Simulation summary

Formula & Space group & Case & Method & Remark & Result \\
\hline
Co$_5$Pd & P-3m1, #164 & at 5 GPa & MEAM (force field) & without LO-TO splitting & top zone-centre optical mode 327 cm^-1 \\
InGa2P3 & C2/m & - & r2SCAN-L & - & theoretical minimum direct band gap 1.039 eV \\
hexagonal perovskite Ba$_5$Ta$_4$O$_{15}$ & - & - & r2SCAN & - & lowest optical-branch frequency at the BZ center (negative for an imaginary mode) 66.38 cm^-1; relative permittivity ε$_r$ (electronic contribution, averaged over directions) 4.389; isotropically averaged refractive index n(λ → ∞) 2.095; n$_e$ − n$_o$ -0.109 \\
AlBP2 & R3m & +2.4% shear strain between [1-100] and [0001] & r2SCAN & - & E$_{strain}$ 1.950 meV/atom; shear stress 1.619 GPa \\
InAu2AsS4 & P1 & at 4 GPa & HISS & - & theoretical minimum direct band gap 1.678 eV \\
BaAgZn2Ga & Imm2 & - & optB88-vdW & - & DOS near E$_F$ (about ±0.2 eV) 0.510 states/eV per atom \\
Sc$_2$AgGa$_3$ & P3m1, #156 & - & PBEsol & - & V/N 17.9 Å3/atom \\
TiMoSi3C5 & P3m1 & - & MS2 & - & DOS near E$_F$ (about ±0.2 eV) 0.302 states/eV per atom \\